Calculated properties

Calculations on monoclinic Sr₂TaN₃ (C2/c) with r2SCAN+rVV10 yield a mass density of 6.28 g/cm^3, a decomposition energy (negative if stable) of -140 meV/atom and an atomization energy per atom of 5.82 eV/atom. With DFT (r2SCAN), we obtain for monoclinic Na₅IO₆ (C2/m) a mass density of 3.83 g/cm^3, a decomposition energy (negative if stable) of -195 meV/atom and an atomization energy per atom of 3.44 eV/atom. With DFT (r2SCAN), we obtain for tetragonal Ti₂₁N₂₃ (P4/mmm) a mass density of 5.18 g/cm^3, a decomposition energy (negative if stable) of 54 meV/atom, an atomization energy per atom of 6.58 eV/atom and an electronic density of states at the Fermi level N(EF) of 0.43 per eV per atom. With r2SCAN+rVV10, we obtain for monoclinic La₁₂Bi₃PdSe₈ (C2/m) a mass density of 6.97 g/cm^3, a decomposition energy (negative if stable) of 27 meV/atom, an atomization energy per atom of 5.40 eV/atom and an electronic density of states at the Fermi level N(EF) of 0.40 per eV per atom.